N on O's site in amorphous InGaZnO4 (cooled at 270 K/ps), at an O site originally bonded to Ga at 1.84 Å, Zn at 2.05 Å, In at 2.14 Å, Zn at 2.18 Å; DFT-r2SCAN (remark: a learned potential made the glass; not checked against measurements, and a related check on crystals missed; one site in one model); reaction energy of filling the O vacancy (negative if favourable) (from ½N2, charge 0 when empty and -1 when filled, Fermi level at the conduction band minimum) -0.12 eV; reaction energy of filling the O vacancy (negative if favourable) (from ½N2, charge +2 when empty and -1 when filled, Fermi level at the conduction band minimum) -0.85 eV